monoclinic zirconium(IV) oxide [P2_1/c], Al at the Zr position, charge 0, spin 1/2, about C1 symmetry, nucleus: Zr with 7 O at 2.05 to 2.32 Å, 2.32 Å from the atom with the most spin; r2SCAN on HSE06 geometries (remark: a lower, rearranged state exists); ⁹¹Zr quadrupole coupling constant C_Q: -36.8 MHz; local spin population from Voronoi analysis: -0.012 electrons